Calculated properties

Formula  Symmetry  Case  Method  Remark  Result
Ag1 Cu1 Ir1 Mg3 Y3  P3, #143  neutral Mg-on-Y antisite defect, periodic cell with 27 atoms  r²SCAN  -  mean outward shift of the defect site's first shell of neighbours -0.041 Å; largest shift of a host atom 0.114 Å
Cs3K2NaP3H3  R3  -  r2SCANh  -  calculated band gap 1.79 eV
Pd5Cu2Sb  Fmmm  neutral Sb-on-Cu antisite (site 1 of 2), 32-atom cell  r²SCAN  -  mean outward shift of the defect site's first shell of neighbours 0.061 Å; largest shift of a host atom 0.114 Å
As1 In2 P1  Pca2₁, #29  -  GGA-PBEsol  -  volume 24.2 Å³/atom
B1 Cu1 Ir1  Fdd2, #43  (010) slab, thickness t = 9.9 Å  DFT-LDA  doubtful: it includes the strain energy of another functional's geometry  surface energy 2.46 J/m2
VW2Si6  I4/mmm  -  r2SCAN+SOC  -  formation energy -0.33 eV/atom
AgInBi  Immm  -  GGA-PBEsol  -  lowest optical phonon at the zone centre (negative if imaginary) 22.30 cm⁻¹
Ta2 Ti2 Zn1  Fmmm, #69  (001) slab, thickness t = 11.0 Å  r²SCAN  -  work function 4.98 eV
Co1 Ru5 Ta2  P4/mmm, #123  neutral Ta vacancy defect (next to 4 Co and 8 Ru), 32-atom host supercell, chemical potentials taken from the elemental phases  GGA-PBEsol  -  formation energy 4.82 eV
Re1 S6 Ta1 W1  -  ultrathin sheet  TM  -  electron affinity 4.46 eV
Cr1 N5 Nb4  I4/m, #87  (001) slab, thickness t = 8.6 Å  HSE12s  doubtful: this k-mesh is coarse for a metal  work function 2.83 eV
Cd1 O8 Sn7  Pmm2, #25  ultrathin sheet, thickness of 2 layers  r2SCAN+rVV10  doubtful  electron affinity 4.50 eV
Bi1 Ge1 Te3  P2₁/m, #11  Si substitutional on Bi, Si doping level: 12.5%  r2SCAN+rVV10  -  lattice constant a 7.155 Å; lattice constant b 4.147 Å; lattice constant c 10.62 Å; mean distance from the doped site to its 6 nearest neighbours 2.768 Å; change in volume per atom -0.875 %
delafossite LaCuO₂  -  Mo substitutional on Cu, 1 out of 8  r2SCAN+rVV10  doubtful: differences from other cells or methods may come from unequal k-meshes, smearings or other settings  largest spin moment on one atom 2.439 μB
Al1 As1 Ga2 Se3  Cm, #8  Hg substitutional on Al, 1 out of 6  r2SCAN+D3(BJ)-ATM  doubtful  net spin moment of the cell 0.250 μB; largest spin moment on one atom 0.049 μB
SrNiSi2  R-3m  (10-10) surface, 4.5 Å film  TM  -  work function 3.37 eV
Sc6AlN7  R-3  O substituting for N (next to 6 Sc), 1 in 14  WC  -  calculated widest gap near the Fermi level 0.319 eV; calculated gap between filled and empty levels 0.000 eV
Ga2PBi  I-42d  (110) surface, 4.2 Å film  HSE  -  calculated smallest direct gap 2.121 eV
Au2 In1 Mg4  R3̄m, #166  -  MACE-MPA-0 (machine-learned potential)  -  lowest optical phonon at the zone centre (negative if imaginary) 47.85 cm⁻¹
Cs2 Hg1 Sn1 Te4  I4̄2m, #121  (100) slab, thickness t = 9.0 Å  HSE  -  mean distance to the nearest neighbour 3.038 Å; distance between the film's outermost nuclei 7.689 Å; shortest distance between two atoms 2.760 Å
Hf3 Se10 Ti2  C2/m, #12  -  rVV10  -  formation energy -1.19 eV/atom
NbVI6  P-31m  neutral H interstitial, 24-atom cell  PBEsol+DMFT  -  largest lasting moment of a d shell in the paramagnet 2.870 μB; largest instantaneous moment of a d shell 3.065 μB
Ni1 Pd1 Sb1  F4̄3m, #216  Ge substitutional on Sb, 1 out of 8  GGA-PBEsol  -  substitution energy 0.42 eV
Bi3 O5  P1̄, #2  -  GGA-PBEsol  -  calculated widest gap near the Fermi level 1.158 eV; calculated gap between filled and empty levels 1.158 eV
Pt2PdNi3  P3m1  -  r²SCAN  -  density of states within about 0.2 eV of the Fermi level 0.884 states/eV per atom; spin polarisation near the Fermi level -61.98 %; largest spin moment on one atom 1.045 μB
Ge1 Si3 V1 W1  Amm2, #38  (010) slab, thickness t = 4.5 Å  GGA-PBEsol  -  work function 4.56 eV
Al2 As1 In3 Sb4  I4̄m2, #119  -  PET-MAD-S 1.6 (machine-learned potential)  -  volume 31.1 Å³/atom
L12 YPd3  Pm-3m  neutral Pd vacancy, 32-atom cell  r2SCAN+D3(BJ)-ATM  -  density of states within about 0.4 eV of the Fermi level 0.449 states/eV per atom
Ba1 K1 O6 Ta2  Fm3̄m, #225  -  r2SCAN+SOC  -  density of states within about 0.4 eV of the Fermi level 0.173 states/eV per atom
Ba2 In1 Sn1  Cm, #8  -  r²SCAN  -  lattice constant a 8.354 Å; lattice constant b 4.823 Å; lattice constant c 9.780 Å; density 4.473 g/cm³; mean distance to the nearest neighbour 3.197 Å; mean distance from In to its 3 nearest neighbours 2.949 Å
Mn1 Pt6 Y1  P4/mmm, #123  neutral Pt vacancy defect (next to 2 Mn, 8 Pt and 2 Y), periodic cell with 32 atoms  GGA-PBEsol  -  density of states within about 0.4 eV of the Fermi level 0.735 states/eV per atom; spin polarisation near the Fermi level 15.97 %; largest spin moment on one atom 3.865 μB
K1 Se3 Tl1  Cmc2₁, #36  -  GGA-PBEsol  -  shear modulus (Hill average) 9.44 GPa; Young's modulus (Hill average) 24.95 GPa; Poisson's ratio (Hill average) 0.322; longitudinal speed of sound in a polycrystal 2.518 km/s; transverse speed of sound in a polycrystal 1.290 km/s